DFT results

rev-vdW-DF2 predicts that IrF2 adsorbed on Si-terminated IrSi(011) (axes b < a < c) precovered with 10.2 F per nm² (1.57 nm² cell) (remark: the surface itself rearranges; the layer rearranges into a lower form than its reference; an adsorbed state may be short-lived; the layer has a lower arrangement that the search missed; the search may have missed a lower arrangement of the layer; may include a further rebuilding of the surface) has a d(Ir_ads–Si_surf), shortest of 2.34 angstrom, a shortest Ir(adsorbate)–Ir(surface) bond length of 2.67 angstrom, a d(F_ads–Si_surf), shortest of 1.82 angstrom and a longest intra-adsorbate Ir-F bond length of 2.16 angstrom.